First-principles data

| Formula | System | Functional | Remark | Result |
|---|---|---|---|---|
| monoclinic (P21/c) Hf0.5Zr0.5O2 with Al on 6.25% of the cation sites and compensating vacancies on 1.56% of the O sites | clamped to the polar phase's (001) plane at +3% biaxial strain, in its own lowest orientation, one quasi-random Hf15Zr15Al2O63 cell | r2SCAN+rVV10 | - | ECN(O) 3.3; average bond length l_av of O 2.116 Å |
| polar o-Hf₀.₅Zr₀.₅O₂ with 6.25% of the cations replaced by Ge | (001) film, -3% epitaxial strain, one Hf₁₅Zr₁₅Ge₂O₆₄ SQS supercell | r2SCAN+rVV10 | - | ECN(O) 3.2; average bond length l_av of O 2.089 Å |
| m-Hf₀.₅Zr₀.₅O₂ (space group P21/c) with substitutional Y at 3.12% of cation sites and H at 1.56% of anion sites | unstressed, disorder represented by a single Zr₁₆Hf₁₅YO₆₃H quasirandom cell | r2SCAN+rVV10 | - | ECN(O) 3.4; average bond length l_av of O 2.137 Å; ECN(H) 2.8; average bond length l_av of H 2.127 Å |
| wurtzite Ga0.75Sc0.25N with O on 12.5% of the anion sites and compensating vacancies on 4.17% of the cation sites | stress-free, one quasi-random Ga34Sc12N42O6 cell | r2SCAN+rVV10 | - | ECN(O) 2.9; average bond length l_av of O 1.944 Å |
| t-phase HfO₂ (space group P42/nmc) with 12.5 cation% In and 12.5 cation% Ta | unstressed, disorder represented by a single Hf₂₄In₄Ta₄O₆₄ quasirandom cell | r2SCAN+rVV10 | the tetragonal cell is distorted, and is tetragonal only on average | ECN(O) 3.1; average bond length l_av of O 2.111 Å |
| P21/c monoclinic phase of Hf₀.₂₅Zr₀.₇₅O₂ with Ce dopants occupying 6.25% of cation sites | unstressed, disorder represented by a single Zr₂₃Hf₇Ce₂O₆₄ quasirandom cell | r2SCAN+rVV10 | - | ECN(O) 3.4; average bond length l_av of O 2.147 Å |
| P42/nmc-phase Hf₀.₅Zr₀.₅O₂ with 6.25% Sc cation substitution, charge-compensated by vacancies on 1.56% of O sites, plus uncompensated vacancies on another 1.56% of O sites | unstressed, disorder represented by a single Hf₁₅Zr₁₅Sc₂O₆₂ quasirandom cell | r2SCAN+rVV10 | - | ECN(O) 3.4; average bond length l_av of O 2.144 Å |
| monoclinic (P21/c) Hf0.5Zr0.5O2 with Mg on 3.12% of the cation sites and compensating vacancies on 1.56% of the O sites | clamped to the polar phase's (111) plane at +3% biaxial strain, in its own lowest orientation, one quasi-random Zr16Hf15MgO63 cell | r2SCAN+rVV10 | - | ECN(O) 3.4; average bond length l_av of O 2.133 Å |
| Hf₀.₅Zr₀.₅O₂ in the centrosymmetric orthorhombic Pbcn structure with yttrium substituting for 6.25% of the cations and fluorine for 3.12% of the anions | unstressed, disorder represented by a single Hf₁₅Zr₁₅Y₂O₆₂F₂ quasirandom cell | r2SCAN+rVV10 | - | ECN(O) 2.9; average bond length l_av of O 2.091 Å; ECN(F) 2.9; average bond length l_av of F 2.224 Å |
| (La, Al)-codoped HfO₂ in the antipolar Pbca structure (3.12% and 3.12% cation substitution, respectively, with compensating vacancies at 1.56% of O sites) | unstressed, disorder represented by a single Hf₃₀LaAlO₆₃ quasirandom cell | r2SCAN+rVV10 | - | ECN(O) 3.4; average bond length l_av of O 2.124 Å |
| polar orthorhombic (Pca21) Hf0.5Zr0.5O2 with Y on 12.5% of the cation sites and compensating vacancies on 3.12% of the O sites | stress-free, one quasi-random Hf14Zr14Y4O62 cell | r2SCAN+rVV10 | - | ECN(O) 3.4; average bond length l_av of O 2.144 Å |
| monoclinic (P21/c) Hf0.5Zr0.5O2 with Sc on 6.25% of the cation sites and compensating vacancies on 1.56% of the O sites | clamped to the polar phase's (001) plane at 0% biaxial strain, in its own lowest orientation, one quasi-random Hf15Zr15Sc2O63 cell | r2SCAN+rVV10 | - | ECN(O) 3.4; average bond length l_av of O 2.130 Å |
| monoclinic (P21/c) Hf0.5Zr0.5O2 with Sr on 3.12% of the cation sites and compensating vacancies on 1.56% of the O sites | stress-free, one quasi-random Zr16Hf15SrO63 cell | r2SCAN+rVV10 | - | ECN(O) 3.4; average bond length l_av of O 2.135 Å |
| ZrO₂:(Al,Ta) in the polar Pca2₁ phase, on 6.25% and 6.25% of cation sites respectively | (001) film, 0% epitaxial strain, one Zr₂₈Al₂Ta₂O₆₄ SQS supercell | r2SCAN+rVV10 | - | ECN(O) 3.3; average bond length l_av of O 2.115 Å |
| monoclinic (P21/c) ZrO2 with Ga on 6.25% of the cation sites and V on 6.25% of the cation sites | stress-free, one quasi-random Zr28Ga2V2O64 cell | r2SCAN+rVV10 | - | ECN(O) 3.1; average bond length l_av of O 2.085 Å |
| layered hexagonal (flat-constrained) Al₀.₆₇Sc₀.₃₃N anion-doped with O on 12.5% of anion sites and charge-compensated by vacancies on 4.17% of cation sites | unstressed, disorder represented by a single Al₃₀Sc₁₆N₄₂O₆ quasirandom cell | r2SCAN+rVV10 | - | ECN(O) 3.5; average bond length l_av of O 1.999 Å |
| polar o-Hf₀.₅Zr₀.₅O₂ with 6.25% of the cations replaced by Sn | (001) film, 0% epitaxial strain, one Hf₁₅Zr₁₅Sn₂O₆₄ SQS supercell | r2SCAN+rVV10 | - | ECN(O) 3.4; average bond length l_av of O 2.136 Å |
| P42/nmc-phase Hf₀.₅Zr₀.₅O₂ with 6.25% Al cation substitution, charge-compensated by vacancies on 1.56% of O sites, plus uncompensated vacancies on another 1.56% of O sites | unstressed, disorder represented by a single Hf₁₅Zr₁₅Al₂O₆₂ quasirandom cell | r2SCAN+rVV10 | - | ECN(O) 3.1; average bond length l_av of O 2.107 Å |
| Zn-doped monoclinic Hf₀.₅Zr₀.₅O₂ (P21/c) with Zn on 3.12% of cation sites and charge-compensating vacancies on 1.56% of O sites | epitaxially strained to the (001) plane of the polar phase at 0% biaxial strain, in its own lowest-energy orientation, single Zr₁₆Hf₁₅ZnO₆₃ SQS | r2SCAN+rVV10 | - | ECN(O) 3.4; average bond length l_av of O 2.129 Å |
| wurtzite ZnO with Li on 16.7% of the cation sites and B on 16.7% of the cation sites | stress-free, one quasi-random Zn32Li8B8O48 cell | r2SCAN+rVV10 | - | ECN(O) 2.5; average bond length l_av of O 1.658 Å |
| vacancy-compensated Ga-doped Pca2₁ Hf₀.₅Zr₀.₅O₂, Ga on 6.25% of cation sites and vacancies on 1.56% of O sites | epitaxially strained to the (111) plane of the polar phase at 0% biaxial strain, in its own lowest-energy orientation, single Hf₁₅Zr₁₅Ga₂O₆₃ SQS | r2SCAN+rVV10 | - | ECN(O) 3.3; average bond length l_av of O 2.121 Å |
| polar o-Hf₀.₅Zr₀.₅O₂ with 6.25% of the cations replaced by Ce | epitaxially strained to the (001) plane of the polar phase at -2% biaxial strain, in its own lowest-energy orientation, single Hf₁₅Zr₁₅Ce₂O₆₄ SQS | r2SCAN+rVV10 | - | ECN(O) 3.4; average bond length l_av of O 2.143 Å |
| polar o-Hf₀.₅Zr₀.₅O₂ co-doped with cation-site Al (3.12%) and anion-site F (1.56%) | unstressed, disorder represented by a single Zr₁₆Hf₁₅AlO₆₃F quasirandom cell | r2SCAN+rVV10 | - | ECN(O) 3.4; average bond length l_av of O 2.127 Å; ECN(F) 1.8; average bond length l_av of F 2.069 Å |
| t-Hf₀.₂₅Zr₀.₇₅O₂:Sc (P42/nmc) with 6.25% Sc on the cation sublattice and 1.56% charge-compensating V_O on the O sublattice | unstressed, disorder represented by a single Zr₂₃Hf₇Sc₂O₆₃ quasirandom cell | r2SCAN+rVV10 | - | ECN(O) 3.4; average bond length l_av of O 2.154 Å |
| tetragonal (P42/nmc) Hf0.5Zr0.5O2 with Cr on 18.8% of the cation sites and compensating vacancies on 4.69% of the O sites | stress-free, one quasi-random Hf13Zr13Cr6O61 cell | r2SCAN+rVV10 | the tetragonal cell is distorted, and is tetragonal only on average | ECN(O) 3.3; average bond length l_av of O 2.099 Å |
| La-doped antipolar orthorhombic Pbca Hf₀.₅Zr₀.₅O₂ with 6.25% La on the cation sites and 1.56% charge-compensating O vacancies on the O sites | epitaxially strained to the (001) plane of the polar phase at +2% biaxial strain, in its own lowest-energy orientation, single Hf₁₅Zr₁₅La₂O₆₃ SQS | r2SCAN+rVV10 | - | ECN(O) 3.3; average bond length l_av of O 2.156 Å |
| charge-compensated Gd/Ge co-doped polar orthorhombic ZrO₂ (Pca2_1) with Gd on 12.5% and Ge on 6.25% of cation sites and vacancies on 3.12% of O sites | unstressed, disorder represented by a single Zr₂₆Gd₄Ge₂O₆₂ quasirandom cell | r2SCAN+rVV10 | the polar phase is strongly distorted | ECN(O) 3.1; average bond length l_av of O 2.111 Å |
| charge-compensated Gd/Sc co-doped polar orthorhombic HfO₂ (Pca2_1) with Gd on 3.12% and Sc on 3.12% of cation sites and vacancies on 1.56% of O sites | unstressed, disorder represented by a single Hf₃₀GdScO₆₃ quasirandom cell | r2SCAN+rVV10 | - | ECN(O) 3.4; average bond length l_av of O 2.130 Å |
| wurtzite Zn0.67Mg0.33O with Be on 8.33% of the cation sites | stress-free, one quasi-random Zn28Mg16Be4O48 cell | r2SCAN+rVV10 | - | ECN(O) 3.8; average bond length l_av of O 1.926 Å |
| Gd-doped antipolar orthorhombic Pbca Hf₀.₅Zr₀.₅O₂ with 6.25% Gd on the cation sites and 1.56% charge-compensating O vacancies on the O sites | epitaxially strained to the (001) plane of the polar phase at -1% biaxial strain, in its own lowest-energy orientation, single Hf₁₅Zr₁₅Gd₂O₆₃ SQS | r2SCAN+rVV10 | - | ECN(O) 3.4; average bond length l_av of O 2.137 Å |
| Pca2_1 Hf₀.₅Zr₀.₅O₂:Si with 3.12% Si on the cation sublattice and 1.56% uncompensated O vacancies on the O sublattice | unstressed, disorder represented by a single Zr₁₆Hf₁₅SiO₆₃ quasirandom cell | r2SCAN+rVV10 | - | ECN(O) 3.3; average bond length l_av of O 2.124 Å |
| tetragonal (P42/nmc) Hf0.5Zr0.5O2 with Y on 6.25% of the cation sites and compensating vacancies on 1.56% of the O sites | clamped to the polar phase's (111) plane at 0% biaxial strain, in its own lowest orientation, one quasi-random Hf15Zr15Y2O63 cell | r2SCAN+rVV10 | - | ECN(O) 3.4; average bond length l_av of O 2.156 Å |